First-principles data

- Mg-La-Au-Zn compound MgLaAu2Zn2 (P-3m1), (11-20) slab, 6.7 Å film: PET-MAD-S 1.6 (machine-learned potential) surface formation energy 1.14 J/m^2
- TiTaW14 (Cmmm), neutral W vacancy (site 3 of 6), 32-atom cell, from the pure elements: r²SCAN E$_{f}$ 3.85 eV
- NbZnGa (P4/nmm), (100) surface, 5.5 Å film: optB88-vdW (remark: doubtful: it includes the strain energy of another functional's geometry) surface formation energy 2.02 J/m^2
- Pb$_{2}$SSe (Pmn2$_{1}$, orthorhombic): PBEsol min. optical phonon freq. at Γ (imag. as negative) 20.99 cm-1
- ScAgF4 (P21/c), (110) surface, 9.7 Å film: HSE06 surface formation energy 0.41 J/m^2
- MgCdHf$_{2}$Pt$_{3}$ (Pm, monoclinic): HSE06 density of states N(E) averaged over approximately E$_{F}$ ± 0.4 eV 0.250 states/eV per atom, energy of mixing ΔE$_{mix}$ (reference states: Mg$_{2}$Hf$_{2}$Pt$_{3}$ and Cd$_{2}$Hf$_{2}$Pt$_{3}$, both in space group R3m) -2.747 meV per atom
- Cs$_{2}$AgAuF$_{6}$ (I4/mmm, tetragonal): r²SCAN+D3(BJ) m$_{e}$* 1.38 m0
- Ag$_{2}$CrGaF$_{8}$ (Cmmm, orthorhombic): r²SCAN+rVV10 (remark: doubtful) hole effective mass (harmonic mean over directions) 3.587 m0
- Hf2MoRu (P4/mmm), (110) surface, 6.8 Å film: r²SCAN density of states N(E) averaged over approximately E$_{F}$ ± 0.2 eV 1.248 states/eV per atom
- Pd$_{2}$Pt$_{7}$AuAg (Cm, monoclinic): r²SCAN density of states N(E) averaged over approximately E$_{F}$ ± 0.4 eV 1.225 states/eV per atom, energy of mixing ΔE$_{mix}$ (reference states: Pd$_{2}$Au$_{8}$Ag and Pd$_{2}$Pt$_{8}$Ag, both in space group C2/m) 23.14 meV per atom
- Y$_{5}$CN$_{4}$ (R-3m, rhombohedral), (11-20) slab, 3.4 Å film: HISS (remark: doubtful: the k-points may have missed a band edge, or a crossing of bands) computed band-gap energy 0.63 eV
- NiCuZnAl (P4mm, tetragonal), V$_{Zn}$[0], 32-atom cell: HSE06 density of states N(E) averaged over approximately E$_{F}$ ± 0.4 eV 0.264 states/eV per atom